Calculated properties

compound	space group	system	functional	remark	result
Cu2BaSi(010) surface	Pmmn	13.1 Å thick	r²SCAN	-	mean distance to the nearest neighbour 2.568 Å; distance between the film's outermost nuclei 11.92 Å; shortest distance between two atoms 2.336 Å
In5GaP3Sb3	Pmm2	-	HSEsol	-	calculated band gap 0.19 eV
Al2Ga2B3As7	I-4m2	point defect S_{As} (site 1 of 4), 7.14% S doping	r²SCAN	-	net spin moment of the cell 1 μB; largest spin moment on one atom 0.342 μB
Mn3N	P-6m2	(11-20) surface, 5.1 Å film	r²SCAN	doubtful	magnetic moment 1.25 μB per atom
InCrO3	R-3	-	SevenNet-0 (machine-learned potential)	-	volume 11.7 Å³ per atom
CoMnNbHf	F-43m	-	PBEsol	-	elastic constant C12 140.5 GPa; elastic constant C44 58.02 GPa; largest spin moment on one atom 0.922 μB; Poisson's ratio (Hill average) 0.345; longitudinal speed of sound in a polycrystal 5.149 km/s; transverse speed of sound in a polycrystal 2.504 km/s
MoCs2OF5(100) surface	I4mm	9.7 Å thick	PBEsol	-	magnetic moment 0.11 μB per atom
Al4AgPt3Sr2	P-4m2	point defect La_{Sr}, substitution level 1/8	PBEsol	-	substitution energy -0.56 eV
ZrHf2Mn2S8	C2	-	r²SCAN	-	magnetic moment 0.77 μB per atom
Rb2LiLuCl6	Fm-3m	neutral Li vacancy, 40-atom cell	PBEsol+D3	doubtful: the moment doesn't fit the electron count, so bands are partly filled on this k-mesh	net spin moment of the cell 0.698 μB; largest spin moment on one atom 0.057 μB
SnFeNbLi(110) surface	F-43m	6.5 Å thick	SevenNet-l3i5+D3(BJ) (machine-learned potential)	-	surface energy 1.78 J/m²
Cu3RuY4	-	(110) thin film, with a thickness of about 7 Å	r²SCAN	-	density of states within about 0.2 eV of the Fermi level 0.745 states/eV per atom
USiSe	I4/mmm	-	PBEsol	-	magnetic moment 0.51 μB per atom
InBN2	I-42d	-	MGGAC	doubtful	hole mass (harmonic mean over directions) 0.916 m_e
CsI2F	P4/mmm	-	PBEsol+D3(BJ)	-	calculated band gap 1.23 eV
ThRuSi3	I4mm	neutral H interstitial, 25-atom cell, from the pure elements	HSE06	doubtful: it includes the strain energy of another functional's geometry	formation energy 0.56 eV
AlZnFe2	P4/mmm	neutral point defect Zn_{Al}, supercell of 32 atoms	r2SCAN+rVV10	-	density of states within about 0.4 eV of the Fermi level 0.528 states/eV per atom; spin polarisation near the Fermi level -38.41 %; net spin moment of the cell 38.61 μB; largest spin moment on one atom 2.646 μB
InSnVBr6	P312	Hg substituting for In, 1 in 6	PBEsol	-	net spin moment of the cell 11 μB; largest spin moment on one atom 1.901 μB
Sc4Y(110) surface	I4/mmm	9.3 Å thick	HISS	-	calculated band gap 0.00 eV
SnGe7SeTe7	P1	-	B1WC	-	calculated widest gap near the Fermi level 0.541 eV; calculated gap between filled and empty levels 0.541 eV
AuMgF5	P-1	-	HISS	-	calculated gap between filled and empty levels 5.569 eV
Zr2Hf2S5Se3	P3m1	point defect P_{S} (site 5 of 5), substitution level 1/15	HSE06+D3(BJ)	doubtful: it includes the strain energy of another functional's geometry	substitution energy 3.29 eV
AuScY2	Imm2	-	PET-OMAD-S (machine-learned potential)	-	shear modulus (Hill average) 30.04 GPa; Young's modulus (Hill average) 76.90 GPa; Poisson's ratio (Hill average) 0.280; longitudinal speed of sound in a polycrystal 3.729 km/s; transverse speed of sound in a polycrystal 2.061 km/s; elastic Debye temperature 234.9 K
Zn4CdS2Se3	Imm2	-	r²SCAN	-	volume 22.5 Å³ per atom